{"compound": "Mg diffusion along the Rh(111)/Si-terminated 3C-SiC(111) coincidence interface", "system": "4:3 coincidence cell, rotation angle 30°, SiC strained by 0.7% and 0.7%", "method": "DFT (r2SCAN)", "remark": "this method missed its lab check; an idealized interface", "Mg–V pair migration energy along [-101] (Rh sites) [eV]": 1.88, "Mg–V pair migration energy along [1-21] (Rh sites) [eV]": 1.88}
{"compound": "gas-phase formation of WO(OH)4 and HCl from WO(OH)3Cl and H2O by protonolysis", "method": "transition-state theory with Eckart tunneling on ωB97M-V//ωB97X-D3(BJ)", "remark": "this method missed its lab check on rates", "log₁₀[k_∞(100 °C)/(cm³ molec⁻¹ s⁻¹)]": -14.9, "log₁₀[k_∞(200 °C)/(cm³ molec⁻¹ s⁻¹)]": -14.7, "log₁₀[k_∞(300 °C)/(cm³ molec⁻¹ s⁻¹)]": -14.5, "log₁₀[k_∞(400 °C)/(cm³ molec⁻¹ s⁻¹)]": -14.4}
{"compound": "gaseous Fe(OAc)3", "system": "name: tris(acetato)iron", "method": "G0W0@ωB97X-D3(BJ)//ωB97X-D3(BJ)", "remark": "not checked against measurements", "electron binding energy of occupied level 13, numbered downward from the highest with degenerate levels taken together [eV]": 14.7, "electron binding energy of occupied level 14, numbered downward from the highest with degenerate levels taken together [eV]": 15.3, "electron binding energy of occupied level 15, numbered downward from the highest with degenerate levels taken together [eV]": 15.4, "electron binding energy of occupied level 16, numbered downward from the highest with degenerate levels taken together [eV]": 16.0, "electron binding energy of occupied level 17, numbered downward from the highest with degenerate levels taken together [eV]": 16.2, "electron binding energy of occupied level 18, numbered downward from the highest with degenerate levels taken together [eV]": 16.5}
{"compound": "monoclinic hafnia", "system": "V_O–Sc_Hf pair, charge +2, spin 1/2, on the O site with 3 Hf at a mean 2.08 Å, about C1 symmetry, nucleus: Hf with 7 O at 2.03 to 2.23 Å, 2.19 Å from the atom with the most spin", "method": "DD-PBE0 on HSE06 geometries", "remark": "the isotropic part lacks core polarization", "isotropic component of the ¹⁷⁷Hf hyperfine tensor [MHz]": -12.1, "axial part (A∥ − A_iso)/2 of the ¹⁷⁷Hf hyperfine tensor [MHz]": -0.33}
{"compound": "hexagonal cadmium sulphide", "space_group": "P63mc", "system": "wurtzite, uniaxial tension along [0001], all other stress components relaxed", "method": "DFT (r2SCAN)", "remark": "on a k-mesh that may miss the band edges", "calculated band-gap energy at 0% tensile elongation [eV]": 1.62, "calculated band-gap energy at 1% tensile elongation [eV]": 1.59, "calculated band-gap energy at 2.5% tensile elongation [eV]": 1.53, "calculated band-gap energy at 5% tensile elongation [eV]": 1.41, "calculated band-gap energy at 7.5% tensile elongation [eV]": 1.26, "calculated band-gap energy at 10% tensile elongation [eV]": 1.10}
{"compound": "Co", "space_group": "P63/mmc", "system": "step along [0001] on the (10-10) surface, unreconstructed, terrace ending in a close pair of planes, one layer high, from the vicinal (6-1-50) surface with terraces 13.5 Å wide, second lowest-energy edge termination in PBEsol, whose least coordinated atom is Co with 5 neighbours, for the Co atom with 5 neighbours within 2.92 Å", "method": "DFT (PBEsol)", "outward relaxation perpendicular to the vicinal surface relative to the bulk-terminated position [Å]": -0.20, "average bond length change relative to bulk [%]": -4.0, "occupied d-band center relative to the Fermi level [eV]": -1.98, "magnetic moment on the atom [μB]": 1.90}
{"compound": "bare Mo(110) surface", "system": "band of the rock of CH3 bonded to N (the 3rd highest in wavenumber of 4 such; one mode per cell) at the reacting site before the step NMe2* + H* → HNMe2 (earlier: HNMe2 dissociates at a bond to H), cell covering 1.1 square nanometres", "method": "r²SCAN+rVV10", "remark": "not checked against measurements", "absolute IR intensity A per cell (E-field perpendicular to the surface) [km/mol]": 0.0}
{"compound": "cubic ZnS (F-43m) doped with Cl on 3.12% of the S sites (8.0×10²⁰ cm⁻³)", "system": "regularly spaced neutral dopants, constrained to the pristine r2SCAN cell, no SO coupling", "method": "HSE06 on r²SCAN geometries", "remark": "not checked against measurements", "free-electron-to-donor ratio n/N_D": 1, "calculated band gap E_g of the undoped host [eV]": 3.357}
{"compound": "amorphous oxide with a metal composition of In:Ga:Zn = 1:4:1", "system": "Zn atom (with a share of the trapped electrons; neighbours O at 2.00, 2.00, 2.23 and 2.39 Å; nearest metal Ga at 2.33 Å; 2.39 Å from the defect) at interstitial H (charge -1; as a hydroxyl; nearest metals Zn at 2.4 Å, Ga at 2.5 Å, Zn at 2.6 Å, Ga at 2.6 Å and In at 3.1 Å)", "method": "r²SCAN ΔSCF", "remark": "not checked against measurements; a learned potential made the glass; metals trap two of the electrons, and in HSE06 such forms are almost never as stable as charge +1; includes a lasting rearrangement of the glass; without the cell's charged background, about 0.2 eV higher per unit of positive charge", "Zn 2p chemical shift in binding energy, referenced to the average of all Zn sites in the defect-free film [eV]": -0.11}
{"compound": "the aqueous cleavage of the Mo-N bond of MoO2(OH)-NHMoO2OH (a cluster model of the oxidised surface of a nitride of Mo) by OH⁻", "system": "3 further explicit waters, etchant at 1 mol/L, hydrolysis", "method": "ωB97M-V/SMD//B3LYP-D4", "remark": "this method missed its lab check; the metal has fewer neighbors than in many solids, so may react far more easily than its film; the metal may hold too few waters; ωB97M-V's barriers on metals are below measured ones; forms with a further bridge, which can be much lower, were left out", "Gibbs free energy barrier at 25 °C (largest rise from the reactants or any preceding minimum) [kJ/mol]": 3.1, "log10 of the pseudo-first-order Eyring rate constant per bond in s⁻¹ at 25 °C and 1 mol/L etchant": 12.2}
{"compound": "hydrogen-passivated Si0.5Ge0.5(100)-2×1 surface with a single H bonded to every dimer atom", "system": "etch step (*Ge)(*Si)(*SiH)GeH + H2O2(g) → (*Si)(*SiH)GeH(OH) + *Ge(OH) (H2O2 breaking the Ge-Ge back bond), Ge with H at 1.54 Å, Si at 2.40 and 2.46 Å and Ge at 2.44 Å in the initial state, 2.44 Å bond ruptured, 1.22 nm² per cell", "method": "r²SCAN+rVV10", "remark": "its k-points omit Γ, so the gap may be too wide; one random arrangement of the alloy", "slab HOMO energy vs. vacuum before the reaction step [eV]": -5.06, "position of the slab's lowest empty level prior to reaction, with the vacuum level set to zero [eV]": -3.38, "highest occupied energy level of the slab relative to vacuum after the reaction step and removal of any gaseous product [eV]": -4.85, "position of the slab's lowest empty electronic level after the step and loss of any gaseous product (vacuum level set to zero) [eV]": -3.06}
{"compound": "a 3-atom Al cluster on bare TiC(100)", "system": "lowest flat-lying form", "method": "r²SCAN+rVV10", "shortest intracluster Al–Al distance [Å]": 2.60, "minimum distance to surface C atoms [Å]": 1.99, "sum of the Bader charges of the cluster atoms [e]": 1.88, "cluster-projected net spin moment, Hirshfeld scheme [μB]": 1.1, "cluster–support adhesion energy, E_adh (gas-phase cluster fixed in the adsorbed geometry as reference, positive for binding) [eV]": 6.24}
{"compound": "clean NiSi(010) (Pnma setting, b the shortest axis)", "system": "surface Ni atom (bonded to 4 Si, and to 2 C of the adsorbate; 0.2 Å above the adsorbate-free surface's top heavy atom) beside reacted Pt(MeCp)Me3 (split into C2H6Pt (on Ni and Si), C6H7 (on Ni and Si) and CH3 (on Si)), adsorbed at a surface density of 0.89 × 10¹⁴ per cm²", "method": "r²SCAN ΔSCF on r²SCAN+rVV10 geometries", "remark": "its lab check passed, but had no case like this; the thin slab distorts; the surface is metastable, as it has a lower form; its calibration, in a metal, may not carry over; other products may be lower", "Ni 2p3/2 BE (vs. E_F, one-point calibration to experiment) [eV]": 853.00}
{"compound": "gaseous WCl5(OEt)", "system": "name: pentachloro(ethoxo)tungsten", "method": "binary-encounter-Bethe (BEB) theory on G0W0 levels//ωB97X-D3(BJ)", "remark": "not checked against measurements", "total cross section for ionization by electron impact at 100 eV [Å²]": 28.5, "total cross section for ionization by electron impact at 200 eV [Å²]": 22.3, "total cross section for ionization by electron impact at 500 eV [Å²]": 12.9, "total cross section for ionization by electron impact at 1000 eV [Å²]": 7.78}
{"compound": "tetragonal SrTiO3", "space_group": "I4/mcm", "system": "Pd on Ti's site, charge -1, spin 1/2, about C1 symmetry, nucleus: Sr with 12 O at 2.56 to 2.90 Å, 3.39 Å from the atom with the most spin", "method": "hybrid DFT (HSE06)", "remark": "some of the distortion may be the host's own; the isotropic part lacks core polarization", "isotropic HFC of ⁸⁷Sr [MHz]": 0.51, "axial hyperfine constant b(⁸⁷Sr) (with A∥ = a + 2b) [MHz]": -0.04}
{"compound": "2H-MoS2 (P63/mmc) with Ge on 2.08% of the S sites (7.7×10²⁰ cm⁻³)", "system": "bulk layered crystal, periodic array of neutral dopants, at the undoped r2SCAN+rVV10 lattice, no spin-orbit coupling", "method": "HSE06 on r²SCAN+rVV10 geometries", "remark": "not checked against measurements", "height of the K conduction valley above the conduction band minimum, undoped host [eV]": 0.001, "doping-induced change in the energy of the K electron valley above the conduction band edge [eV]": 0.043}
{"compound": "0.25 ML O(hcp)/Ru(0001)-(2×2)", "system": "Cl atom (bonded to Si; one of 2 alike) of intact adsorbed SiMeCl3, adsorbed at a surface density of 0.99 × 10¹⁴ per cm²", "method": "r²SCAN ΔSCF on r²SCAN+rVV10 geometries", "remark": "not checked against measurements; at best metastable, as a reacted form is lower", "initial-state part of the Cl 2p3/2 shift (relative to Cl bonded to Si in gaseous SiMeCl3, after adding the adsorbate-free surface's work function) [eV]": 0.77}
{"compound": "aqueous conversion of [MnBr(H2O)5]⁺ (octahedral, sextet) to [MnBr(H2O)6]⁺ (pentagonal bipyramidal, sextet)", "system": "equation balanced using liquid H2O", "method": "r²SCAN-D4/SMD//B3LYP-D4 with no outer waters", "remark": "not checked against measurements", "standard Gibbs free energy change at 25 °C [kJ/mol]": 29.3}
{"compound": "aqueous oxidation of the Ge-Si bond of GeH2-Si on an edge of a ten-atom cage cut from silicon and capped with H, as on a (100) face, with Si elsewhere (a cluster model of SiGe) by peracetic acid", "system": "3 extra explicit H2O, [etchant] = 1 M, multistep oxidation pathway", "method": "ωB97M-V/C-PCM//B3LYP-D4", "remark": "this method missed its lab check; ωB97M-V's barriers for Ge and SiGe are far above those from measured etch rates", "Gibbs free energy barrier at 25 °C (largest rise from the reactants or any preceding minimum) [kJ/mol]": 126.1, "log10 of the pseudo-first-order Eyring rate constant per bond in s⁻¹ at 25 °C and 1 mol/L etchant": -9.3}
{"compound": "amorphous ZrO2 film on amorphous Al2O3", "system": "O atom (bonded to 3 Zr at 2.07 to 2.24 Å; 2.3 Å from the defect's centre; 4.7 Å into the amorphous ZrO2 from the other interface) at an O vacancy (charge +2; 5.5 Å into the amorphous ZrO2 from the interface) in a stack", "method": "r²SCAN ΔSCF on HSE06 geometries", "remark": "atoms' shifts narrowly missed their lab check; one small model of the interface; includes a wider rearrangement of the stack", "ΔE_B(O 1s) relative to the same atom in the defect-free system [eV]": 0.57}
{"compound": "amorphous In-Ga-Zn oxide (In:Ga:Zn = 5:1:3)", "system": "O atom (bonded to 3 In and 1 Zn; 2.96 Å from the defect) (the higher in coupling of 2 such) at an O vacancy with one H 3.8 Å away (charge -1; as H on metal; the missing O was bonded to 1 Ga and 2 Zn; the metals nearest to the vacant site are In at 1.6 Å, In at 1.8 Å, Zn at 1.9 Å, Zn at 3.5 Å and In at 3.6 Å)", "method": "LAK on r²SCAN geometries", "remark": "such values missed their lab check; a learned potential made the glass; it may ionize in a larger cell; metals trap two of the electrons, and in HSE06 such forms are almost never as stable as charge +1", "nuclear quadrupole coupling constant C_Q of ¹⁷O [MHz]": 2.54}
{"compound": "2 added H at a regular Ge-Ge bond near the nitridated GeO2/Ge(001) interface", "system": "in the germanium, 1.1 Å away from interface 2", "method": "HISS", "remark": "one site in one model; shallow levels aren't counted; the passivant doesn't stay bonded at the defect; its depth differs with its charge", "equilibrium charge state at E_F = E_VBM of Ge [e]": 2, "thermodynamically stable charge state for E_F at the Ge CBM [e]": 0.00}
{"compound": "H-occupied O vacancy in amorphous In-La oxide with In:La = 5:1", "system": "E_F = E_CBM, μ referenced to ½O2 and ½H2", "method": "hybrid DFT (HSE06)", "remark": "a learned potential made the glass; not checked against measurements", "SD of E_form over sites (charge state +1) [eV]": 0.28}
{"compound": "reactant-side complex on the gas-phase abstraction pathway from Ta(CH3O)5 + F to Ta(CH3O)4(HCHO) + HF", "system": "doublet spin state", "method": "ωB97M-V//ωB97X-D3(BJ)", "remark": "not checked against measurements", "H − H(separated reactants) at 298 K [kJ/mol]": -231.5}